Simulation summary

## Si2CN4 in Aea2, Ta substitutional on Si
G0W0@r2SCAN + r2SCAN relaxation energies results
remark: spin-orbit coupling matters here, and is left out; less sure for a partly filled d or f shell; the carriers may be the host's own; a charge may not be stable; the host's gap may be too narrow; not converged with the cell's size; not checked against measurements
trap level E_t − E_v (−1/−2): 5.43 eV